Computed values

Within DFT-HSE06, Ba2AgAuAsP [Cm] (remark: doubtful: it includes the strain energy of another functional's geometry) is found to have an energy of mixing from Ba2Ag2AsP and Ba2Au2AsP in the P-6m2 structure of 2.493 meV/atom.